Simulation summary

Crystal	Space group	System	Functional	Remark	Result
Ir3In2Al	#123	(001)-plane biaxial strain: +2.4%	r2SCAN	-	calculated band-gap energy 0.00 eV
Au3InSb	#187	-	r2SCAN+rVV10	-	ΔHf 0.07 eV atom⁻¹
NaScBi2O6	R3	-1.5% biaxial strain in the (0001) plane	r2SCAN	doubtful	direction-averaged optical dielectric constant 5.692; static refractive index n(0) averaged over directions 2.386
Zn3SSe2	#119	+2.4% biaxial (001) strain at constant perpendicular cell length	HSE06	-	calculated lowest direct bandgap 2.455 eV
BaZn2AgGa	#107	-	HSE06	-	DOS near EF (about ±0.4 eV) 0.442 states/eV per atom; ω_max(Γ) of the simulation cell 178.5 cm^-1; mixing energy relative to BaZn3Ga and BaAg3Ga in the I4mm structure -5.286 meV/atom
Na2LiSe3	#8	-	PBEsol+D3(BJ)	doubtful: it includes the strain energy of another functional's geometry	ΔHf -0.77 eV atom⁻¹
LaTi2PdRh	I4mm	-	HSE06	-	ΔHf -0.66 eV atom⁻¹
BiGeTe2	#166	-	SCAN	-	ΔHf 0.01 eV atom⁻¹
SrCuGa3	#107	-	OFR2	-	DOS near EF (about ±0.2 eV) 0.337 states/eV per atom
B6P	#166	at 15 GPa	LDA	-	me* 0.37 m₀
Ni5Ag	#123	lattice fixed to that of Pd5Ag	HSE06	doubtful: a control may not isolate what it is meant to, or may not be quite as described	lowest ω_opt(Γ) (< 0 if imaginary) -184.7 cm^-1
ScRuCo2C	#123	(001)-plane biaxial strain: +2%	r2SCAN	-	perpendicular strain ε⊥ along the (001) normal -0.787 %